Calculated properties

| Crystal | Symmetry | System | Method | Local spin population from Voronoi analysis [electrons] |
|---|---|---|---|---|
| diamond cubic Si | Fd-3m | Pt on Si's site next to interstitial H, charge 0, spin 1/2, about Cs symmetry, nucleus: Si with 4 Si at 2.35 to 2.36 Å, 3.95 Å from the atom with the most spin, mean of 2 alike | r²SCAN on HSE06 geometries | 0.022 |